Within DFT-PBEsol, Mg3RhAl3Si2 [P-62m] (remark: doubtful) is found to have a N(E) within ~0.2 eV of EF of 0.387 states/eV per atom.